Calculated properties

[PBEsol] La5Pb3Se (P63/mcm), neutral Pb vacancy, 36-atom cell: density of electronic states g(E) within roughly 0.4 eV on either side of the Fermi level = 0.896 states/eV per atom
[BLYP] Hf4C3S (R-3m, rhombohedral), O_i^{0} defect, 32-atom simulation cell, with respect to the elemental phases (remark: doubtful: it includes the strain energy of another functional's geometry): formation energy E_f = -0.27 eV